compound, system, method, remark, log10 of the rate constant in s⁻¹ (200 °C), log10 of the rate constant in s⁻¹ (300 °C), log10 of the rate constant in s⁻¹ (400 °C)
outward diffusive transport of oxygen at the stepped (10-15)-oriented Ru surface, "the most weakly bound atom of an adsorbed layer of 4.9 O atoms/nm² (5 per cell), with the others left on the surface, from its most stable site up to 2.15 Å deep to that on the surface", rev-vdW-DF2 + harmonic transition-state theory, not checked against measurements, 12.2, 12.3, 12.4
outward diffusive transport of nitrogen at the stepped (211)-oriented Ir surface, "the most weakly bound atom of an adsorbed layer of 5.5 N atoms/nm² (4 per cell), with the others left on the surface, from its most stable site 2.15 to 4.3 Å deep to that up to 2.15 Å deep", BEEF-vdW + harmonic transition-state theory on rescaled rev-vdW-DF2 geometries and vibrations, not checked against measurements, -3.1, -0.2, 1.8
inward diffusion of P at the C49-TiSi2(021) surface terminated by Si, "axes a < c < b, 1.2 P atoms/nm², from its most stable site on the surface to that up to 2.37 Å deep", RPBE + harmonic transition-state theory on rescaled rev-vdW-DF2 geometries and vibrations, not checked against measurements; the real surface would probably be partly covered by its own adatoms; the saddle leads to a state with a displaced host atom, -27.8, -20.8, -16.0
outdiffusion of atomic oxygen at the silicon/titanium-terminated Ti5Si3(0001) surface, "2.1 O atoms/nm², from its most stable site up to 2.15 Å deep to that on the surface", RPBE + harmonic transition-state theory on rescaled rev-vdW-DF2 geometries and vibrations, not checked against measurements, -0.1, 2.2, 3.8